Within LDA, Ca and Ta co-doped wurtzite GaN (16.7% and 8.33% of cation sites, respectively) (σ = 0, single SQS configuration, Ga36Ca8Ta4N48) (remark: not checked against measurements) is found to have a static permittivity perpendicular to c (at fixed strain) of 11.27 and a static permittivity along c (at fixed strain) of 12.74.
a 3-atom Mo cluster on bare Si0.5Ge0.5(100), with buckled dimers (p(2×2)) (best structure from the search, no reaction with the substrate) was studied in PBEsol (remark: the same calculation in r2SCAN+rVV10 missed its lab check; may include a change of the surface itself; an atom lies within the surface; rests on an intact structure that is metastable against reacting with the surface), where its energy per atom relative to the bulk metal equals 1.50 eV and its binding energy per atom against free atoms (positive if bound) equals 5.62 eV.
F(i) migration in TaN (P-6m2) (highest-lying saddle-point configuration for fluorine migration in the [001] direction, with 3 N and 6 Ta beside the migrating atom) was studied in r2SCAN, where its Bader charge of F equals -0.86 e and its Bader volume of F equals 6.6 Å³.
Within HISS, a W(i) center in 4H-SiC (total magnetic moment 0 μB for q = +2 and 1 μB for q = +1) (remark: such barriers missed their lab check, and real ones can be far lower) is found to have a Marcus capture barrier (electron capture at charge +2) of 1.66 eV, a classical capture barrier from the configuration-coordinate curves (hole capture at charge +1) of 1.70 eV and a Marcus capture barrier (hole capture at charge +1) of 0.57 eV.